First-principles data

Task: estimate the LDA result for monoclinic AsPSe₄Y₆ (#12) (remark: doubtful: it includes the strain energy of another functional's geometry).
Answer: energy of mixing from Y3PSe2 and Y3AsSe2 in the P-3m1 structure 0.464 meV/atom